Simulation summary

PBEsol on HSE06 geometries predicts that the (Ti_Hf + Sc_Hf) complex in m-HfO2 (charge 0, spin 1/2, about C1 symmetry, nucleus: Ti with 7 O at 1.82 to 2.36 Å, part of the defect, 4.23 Å from the atom with the most spin) (remark: transition-metal guests' couplings missed their lab check; a lower, rearranged state exists) has a ⁴⁷Ti isotropic hyperfine coupling constant of 0.12 MHz and an A_dip(⁴⁷Ti) (A∥ = A_iso + 2A_dip) of -0.02 MHz.